Computed values

Within RPBE//rev-vdW-DF2, the loss of one H atom from adsorbed Si2H6 to the Mo(110) surface, leaving SiH3SiH2* and H*, at a chlorine precoverage of 8.9 atoms per nm² (1.12 nm² cell) (remark: the layer rearranges into a higher form than its reference, and a lower one may exist; an adsorbed state may be short-lived; the barrier may be far too high, as the top wasn't joined to the reactant; getting through the layer probably has a higher barrier; no saddle, as the path falls straight to the products) is found to have a ΔE from the separately adsorbed products to the top of the proposed path of 0.68 eV.

Within r2SCAN+rVV10//rev-vdW-DF2, the reaction O2* → 2 O* on Ru(0001) precovered with 1.9 acac per nm² (1.59 nm² cell, acac: acetylacetonate) (remark: the same calculation in rev-vdW-DF2 missed its lab check on clean surfaces' barriers; no saddle, as the path falls straight to the products) is found to have a ΔE from the separately adsorbed products to the top of the proposed path of 3.82 eV.